Calculated properties

GGA-PBE predicts that the TiTaNbC3 (110) surface (space group I4mm, #107) (film thickness 8.9 Å) has a vacuum work function of 3.72 eV. GGA-PBE gives the B27 titanium monosilicide (001) surface (film thickness 5.0 Å) a vacuum work function of 4.24 eV.